According to r²SCAN, an O atom (bonded to 2 In and 1 Ga; 3.87 Å from the defect) at an O vacancy (charge +2; the missing O was bonded to 4 In; nearest metals In at 2.2 Å, In at 2.4 Å, In at 2.7 Å, In at 2.8 Å and In at 3.5 Å) in a-InGaZnO (In:Ga:Zn = 10:1:1) (remark: not checked against measurements; a learned potential made the glass; without the cell's charged background, about 0.2 eV higher per unit of positive charge; with the core hole its sign may differ) has an initial-state O 1s binding-energy shift (relative to its element's mean in the defect-free film) of 0.23 eV and an initial-state O 1s binding-energy shift (relative to the same atom without the defect) of 0.21 eV.